InSb3Te6 (Pm), 2D sheet, thickness of 2 layers
functional: PBE+D3(BJ)
remark: doubtful
EA: 4.65 eV

orthorhombic CaCl2(010) surface (Pnnm), d_slab = 6.5 Å
functional: DFT-r2SCAN
ionization energy: 8.08 eV

ordered W0.5Mo0.5S1.75Se0.25 (Cm), neutral vacancy on the W sublattice (VW) (next to 4 S and 2 Se), 24-atom supercell
functional: PBE+D3(BJ)
average displacement of first-nearest-neighbor atoms away from the defect site: -0.010 Å
maximum atomic displacement in the host lattice: 0.463 Å

NbW2(010) surface (Fmmm), d_slab = 4.5 Å
functional: DFT-PBE
specific surface energy: 2.85 J m-2

monoclinic InSe (C2/m), sheet, 1 layer
functional: PBE+D3
ionization energy: 5.44 eV

NiIr (P4/mmm), (110) surface, 11.3 Å film
functional: DFT-PBE
density of states within about 0.2 eV of the Fermi energy: 1.586 states/eV per atom

GaS, S-site Te (TeS) in a sheet, on 1 of 18 sublattice sites
functional: DFT-HSE06
calculated largest energy gap near the Fermi level: 3.187 eV
calculated HOMO-LUMO energy gap ΔE_HL: 3.187 eV

ordered InSe0.5S0.5 (P6_3mc), 2D sheet, thickness of 2 layers
functional: PBE+D3(BJ)
remark: doubtful
ionization energy: 5.71 eV

CSi3 (R3m), (11-20) surface, 10.0 Å film
functional: Tersoff (force field)
specific surface energy: 1.29 J m-2

CoFe(110) surface (Pm-3m), d_slab = 11.9 Å
functional: DFT-PBEsol
work function: 4.96 eV

O3SbTi(11-20) surface (R3m), d_slab = 8.5 Å
functional: MACE-MPA-0 (machine-learned potential)
specific surface energy: 0.07 J m-2

CGeSi2(11-20) surface (R3m), d_slab = 5.3 Å
functional: DFT-PBE
work function: 4.99 eV